Simulation summary

formula & space group & functional & shear elastic modulus [GPa] & Young modulus [GPa] & measured \\
\hline
Hg$_2$Ag$_2$SiSe$_2$S$_3$ & C2 & DFT (r2SCAN) & 13 & 35 & - \\
ZnCd$_3$Te$_2$Se$_2$ & Pmn2$_1$ & r2SCAN+rVV10 & 16 & 43 & - \\
Ga2Si3O9 & P-1 & DFT (r2SCAN) & 140 & 355 & - \\
BePb$_2$Si$_2$O$_7$ & C2/c & DFT (r2SCAN) & 47 & 119 & - \\
titanium(III) oxide & Fddd & r2SCAN+U & 89 & 224 & Ti2O3 (α-Al2O3 type, R-3c): shear modulus 94.51 GPa (296 K, Hill average of single-crystal constants, ultrasonic pulse) \\
Al$_4$MgSb$_5$ & I$\bar{4}$ & DFT (r2SCAN) & 15 & 40 & - \\
Gd2IrTe & Pnma & r2SCAN+rVV10 & 34 & 90 & - \\
PtCa$_3$O$_6$ & R$\bar{3}$ & DFT (r2SCAN) & 40 & 108 & - \\
Ni$_2$Tl$_2$O$_7$ & Fd$\bar{3}$m & DFT (r2SCAN) & 99 & 256 & - \\
AlGaZn$_4$As$_2$Se$_4$ & C222 & DFT (r2SCAN) & 34 & 87 & - \\
calcium thorium phosphate & Pmmn & DFT (r2SCAN) & 46 & 121 & - \\
MnW6ReSe16 & Amm2 & r2SCAN+rVV10 & 32 & 79 & - \\